With r²SCAN, we obtain for rhombohedral InGaAl2O6 (R3) (R3 order with 62% unlike pairs) a formation energy per atom of -2.6 eV atom⁻¹.
With LAK, we obtain for Pb2BiTaO6 (Pmm2) (remark: doubtful: it includes the strain energy of another functional's geometry) a formation energy per atom of -2.0 eV atom⁻¹.